At the DFT (r2SCAN) level, the neutral Mg vacancy (6-fold site) in monoclinic Ca3Mg7Zn2 (C2/m) (36-atom cell, from the pure elements) shows a defect formation enthalpy ΔH_f of 1.13 eV.
According to DFT (PBEsol), a thin (001)-oriented layer of FeCoNi (about 11 Å thick (on the ordered crystal's own axes), with Al for the outermost Fe) has a net magnetization of 1.20 μB per atom.
At the SevenNet-l3i5+D3(BJ) (machine-learned potential) level, a two-dimensional crystal of trigonal Nb2CSTe (P3m1) (2 layers) shows an energy of cleavage of 0.66 J/m2.
At the DFT (PBEsol) level, Sc-site Ba in orthorhombic perovskite scandium orthoaluminate (1 in 8) (remark: doubtful: two programs disagree under PBEsol) shows a substitutional energy of 6.16 eV.
According to rev-vdW-DF2, tetragonal MgLa5Sc2 (I4mm) has a D(E) averaged from about 0.4 eV below to about 0.4 eV above E_F of 1.224 states/eV per atom.
At the DFT (PBEsol) level, rhombohedral MgIrZn2O6 (R3) shows a D(E) averaged from about 0.4 eV below to about 0.4 eV above E_F of 0.538 states/eV per atom.
According to MVS, tetragonal Sc2HfGe2 (P4/mbm) has a D(E) averaged from about 0.2 eV below to about 0.2 eV above E_F of 0.667 states/eV per atom.
At the EV93 level, a two-dimensional crystal of monoclinic RhTeBr (P21/m) (4 layers) (remark: doubtful) shows a harmonic mean of the directional hole effective masses of 0.298 m_0.
According to HISS, the (111) surface of Ca8Rh (Fm-3m) (6.4 Å film) has a computed bandgap energy of 0.00 eV.
At the EV93 level, the neutral Au self-interstitial in triclinic AuSe6Br2 (P-1) (27-atom cell) (remark: doubtful: the average over energy may be far from the value at the Fermi level itself, and can even change the other way) shows a D(E) averaged from about 0.4 eV below to about 0.4 eV above E_F of 0.251 states/eV per atom.
According to DFT (r2SCAN), orthorhombic CSi4 (Imm2) has a formation energy from the elements of 0.14 eV/atom.
According to PET-OMAD-S (machine-learned potential), monoclinic ZrNbSe3Te (Pm) (remark: doubtful: it includes the strain energy of another functional's geometry) has a formation energy from the elements of -0.96 eV/atom.